Simulation summary

Q: What does transition-state theory on RPBE//r²SCAN+rVV10 give for the etch step (*Si)GeBr3 + HF(g) + H2O(g) → *SiH + GeBr3F(g) + H2O(g) (HF breaking the last Ge-Si back bond, with H2O as the proton's relay) on H-terminated Si(111) (one H per surface Si atom) (A$_{cell}$ = 1.15 nm²) (remark: r2SCAN+rVV10 missed its lab check on barriers)?
A: The log10 of the forward rate constant (s⁻¹) at 25 °C, starting from the adsorbed reactant is -36.1 and the log10 of the forward rate constant (s⁻¹) at 250 °C, starting from the adsorbed reactant is -16.0.

Task: estimate the transition-state theory on r²SCAN+rVV10 result for the reaction O-H* + Mn(EtCp)2 → O-Mn(EtCp)* + EtCpH (first ligand exchange) on α-cristobalite SiO$_2$(101) surface with a single-silanol density of 4.9 nm⁻² (in-plane supercell area 1.63 nm²) (remark: this method missed its lab check on barriers; a higher saddle may lie on the way; a spin crossing wasn't calculated; the products lie above the transition state).
Answer: base-10 logarithm of the rate constant (s⁻¹) at 100 °C, with the adsorbed state as the initial state 6.8, base-10 logarithm of the rate constant (s⁻¹) at 200 °C, with the adsorbed state as the initial state 8.3, base-10 logarithm of the rate constant (s⁻¹) at 300 °C, with the adsorbed state as the initial state 9.3 and base-10 logarithm of the rate constant (s⁻¹) at 400 °C, with the adsorbed state as the initial state 10.0

Task: estimate the transition-state theory on ωB97M-V//r²SCAN+rVV10 result for the reaction Si3H8(g) + H* → SiH3* + Si2H6(g) (exchange with a surface group; the molecule's Si atom gives one of its own H atoms to the leaving group, and takes the surface's) at a surface Ge atom next to Ge on H-covered Si(001)-2×1 (in-plane supercell area 2.36 nm²) (remark: not checked against measurements).
Answer: base-10 logarithm of the rate constant (s⁻¹) at 800 °C, with the adsorbed state as the initial state 3.8 and base-10 logarithm of the rate constant (s⁻¹) at 1000 °C, with the adsorbed state as the initial state 5.2